When Cu2O (space group Pn-3m) (biaxially strained by +4.5% in the (001) plane) is calculated with DFT-PBEsol, the lowest optical phonon at the zone centre (negative if imaginary) is 56.96 cm⁻¹.

We ran DFT-r2SCAN on SSeZn2 (space group P3m1) ((0001) biaxial strain, ε∥ = +1%, ε⊥ = 0) and found that its lowest optical phonon at the zone centre (negative if imaginary) is 63.80 cm⁻¹.